According to Boltzmann equation in the hybrid HSE06, Cd₄TeSeS₂ [#121] has a relative coherence contribution to the lattice thermal conductivity at 300 K (BTE, HSE06) of 1.29 %, a κ_L,max/κ_L,min at 300 K (HSE06, BTE) of 1.11, a lowest principal lattice thermal conductivity (LTC) at 300 K from an HSE06 phonon BTE calculation of 6.00 W m⁻¹ K⁻¹, a mean relative phonon linewidth at 300 K (BTE, HSE06) of 1.89 % and a HSE06 lattice thermal conductivity κ_lat at 300 K, averaged over x, y and z of 6.4 W m⁻¹ K⁻¹.
According to r²SCAN, In₃CuCa₂ [#8] has a magnetic moment of 0.0 μ_B/atom.
At the r²SCAN level, Ta₃S₂ [#39] shows a visible light transmittance of a film 200 nm thick of 0.00 %, a plasmonic quality factor −ε_1/ε_2 at 555 nm of 0.00, a R at 555 nm of 50 % and a polarised reflectance contrast ΔR at 555 nm of 5 points.
According to r²SCAN, the (101) CuAl2-type Cr₂B surface (no spin) has a workfunction of 4.2 eV. As measured, Cr2B (Fddd) has a work function of 2.46 eV (extrapolated to 0 K from linear high-temperature dependence).